First-principles data

r2SCAN meta-GGA run on CaMgPd, (100)-oriented slab, about 14 Å thick finished: E_vac − E_F = 3.76 eV
MACE-MPA-0 (machine-learned potential) run on Zr3V2C5 in C2/m, neutral Zr on the vanadium site (Zr_V), 30-atom cell, from the pure elements finished: defect formation enthalpy ΔH_f = -0.90 eV